Calculated properties

| Formula | Symmetry | System | Method | Remark | Calculated band gap [eV] | lab value |
|---|---|---|---|---|---|---|
| TiMoCu | P4/nmm | - | HSE06 hybrid DFT | - | 0.00 | - |
| VAl5 | P6_322, no. 182 | (10-10) facet, 8.4 Å thick film | HSE06 hybrid DFT | - | 0.00 | - |
| Ca2PN3 | Cmce, no. 64 | (001) facet, 5.6 Å thick film | r²SCAN+D3(BJ) | - | 2.65 | - |
| MgPd2Cu | - | (110) film, around 11 angstroms thick, outermost copper swapped out for aluminum | r2SCAN meta-GGA | - | 0.00 | - |
| W2GeSi3 | Immm, no. 71 | - | HSE06 hybrid DFT | - | 0.00 | - |
| La3Pd2Sn4 | C2/m, no. 12 | (010) facet, 7.0 Å thick film | HSE06 hybrid DFT | - | 0.00 | - |
| Ta3V3FeIr | R3, no. 146 | - | r2SCAN meta-GGA | - | 0.00 | - |
| Be2Ru | P6_3/mmc, no. 194 | (10-10) facet, 7.5 Å thick film | GGA-PBEsol | - | 0.00 | bulk Be2Ru (phase not stated): band gap = 0 eV (a metal, no gap) |
| GaAl2PSb2 | Imm2 | (100) surface, 6.3 Å film | GW (G₀W₀@r²SCAN) | - | 1.28 | - |
| TiRh5 | Cmmm, no. 65 | (100) facet, 7.6 Å thick film | r2SCAN meta-GGA | - | 0.00 | - |
| Pb4S2SeTe | C2/m | (100) surface, 14.0 Å film | r2SCAN meta-GGA | - | 1.46 | - |
| Ir3Zn7 | C2/m, no. 12 | (110) facet, 14.7 Å thick film | GGA-PBEsol | - | 0.00 | - |
| pyrite-type PdSe2 | - | - | HSE12 | - | 0.00 | PdSe2 (orthorhombic, Pbca): band gap = 0.4 eV (polycrystal, thermal gap, p-type) |
| In6PSb5 | C2, no. 5 | (100) facet, 6.8 Å thick film | r2SCAN meta-GGA | - | 0.54 | - |
| CaAg2S2 | P-3m1, no. 164 | (11-20) facet, 6.2 Å thick film | HSE06 hybrid DFT | - | 1.99 | - |
| Sr2HfTe4 | Pbam, no. 55 | (100) facet, 8.2 Å thick film | LAK | - | 1.24 | - |
| FeSbSe | P2_1/c, no. 14 | (100) facet, 11.3 Å thick film | HISS | - | 1.30 | - |
| LaTl5Te4 | C2/m, no. 12 | (100) facet, 9.9 Å thick film | HSE12 | - | 2.03 | - |
| Y6GaAs2 | - | (10-10) film, ≈14-Å-thick layer, indices in the ordered crystal's lattice basis | SG4 | - | 0.00 | - |
| La4AuAg2Ga | R-3m | (11-20) surface, 7.9 Å film | GGA-PBEsol | - | 0.00 | - |
| Mn2IrCo2PdGa2 | P-4m2, no. 115 | - | MS1 | - | 0.00 | - |
| Ni4MnFe3 | I4/mmm, no. 139 | - | r²SCAN+rVV10 | doubtful: it relaxed to a cell whose proportions differ from the given one's by over 8% | 0.00 | - |
| SnSi8C | Cm, no. 8 | (010) facet, 7.4 Å thick film | HISS | doubtful: the k-points may have missed a band edge, or a crossing of bands | 0.28 | - |
| SnPt2O6 | C2/m, no. 12 | sheet, 2-layer stack | r²SCAN+D3(BJ)-ATM | - | 2.04 | - |
| Sc2NO | C2/c, no. 15 | (001) facet, 8.9 Å thick film | HSE06 hybrid DFT | - | 0.00 | - |
| Al5GaS6 | Cm | - | TPSSh | - | 2.30 | - |
| TeO2 | Ima2, no. 46 | - | MS1 | - | 2.95 | TeO2 (amorphous): optical gap = 3.44 eV |
| Cd3S2Se | Fdd2, no. 43 | (010) facet, 18.8 Å thick film | HSE06 hybrid DFT | - | 2.14 | - |
| MoSn5 | I4/mcm | (100) surface, 10.7 Å film | HSEsol | - | 0.00 | - |
| Ba2Ca2Au4BiSb3 | Cm, no. 8 | - | HSE06 hybrid DFT | - | 0.00 | - |
| Pt5Zn2Al | Pbam, no. 55 | (100) facet, 8.1 Å thick film | HSE06 hybrid DFT | - | 0.00 | - |
| Hf2AsP | R3m | (11-20) surface, 7.3 Å film | GGA-PBEsol | - | 0.00 | - |